Computed values

1. CaMgNi4 (F-43m), (331) surface: r2SCAN meta-GGA surface formation energy 1.54 J/m^2
2. tetragonal LaZnPO (#129): HSE06 hybrid DFT calculated minimum direct band gap 1.43 eV, bandgap calculated with spin–orbit coupling (SOC) 1.39 eV; vs observed: band gap 1.5 eV (approximate)
3. tetragonal Be4Te3Se (#121): r2SCAN+rVV10 total magnetic moment per atom 0.00 μB per atom
4. monoclinic thallium(III) selenide (Tl2Se3) (#9): r2SCAN meta-GGA K_0 17 GPa
5. cubic MgZn3Se4 (#215): an optimally tuned hybrid with spin-orbit coupling calculated E_gap 3.17 eV
6. In3Se2S2 (C2/m), (40-1) surface: r2SCAN meta-GGA surface formation energy 0.21 J/m^2
7. Na3V3O8 (C2/c): r2SCAN+U crystal density 3.33 g/cm3, formation energy ΔE_cp relative to the most competing phases 2 meV/atom
8. rhombohedral Sc4TaRu5 (#166): r2SCAN meta-GGA total magnetic moment per atom 0.00 μB per atom
9. tetragonal Ta4FeGa (#124): r2SCAN meta-GGA largest local moment 1.68 Bohr magnetons, magnetic polarization J 0.00 T, magnitude of the spin polarisation P at the Fermi energy 0.00 %, energetic preference for ferromagnetism over the lowest-lying alternative ordering -32 meV per magnetic atom
10. orthorhombic MnFe14Al (021) (#65): r2SCAN meta-GGA surface formation energy 2.31 J/m^2
11. LaPd3H6 (R3), (0001) surface: r2SCAN+rVV10 surface formation energy 0.92 J/m^2
12. orthorhombic Mg3HgO4 (#31): HSE06 hybrid DFT κ_L along the highest-κ_L direction (BTE, HSE06, 300 K) 14.18 W m⁻¹ K⁻¹, increase in lattice thermal conductivity on isotopic purification at room temperature (HSE06) 3.1 %